PBE+D3(BJ) predicts that ordered Ge0.9Si0.1 [I-4m2, No. 119] has a bulk modulus of 63 GPa.
EAM (force field) gives the Co-Fe-Ni compound CoFe2Ni [Pmm2, No. 25] a bulk modulus of 146 GPa.